Task: estimate the DFT (r2SCAN) result for O₉Sc₂Si₃ (space group No. 193).
Answer: optical dielectric constant calculated with r2SCAN 3.15

Q: What does r2SCAN+rVV10 give for the (310) surface of LaTh4N5 (space group I4/m)?
A: The γ_surf is 1.29 J/m^2.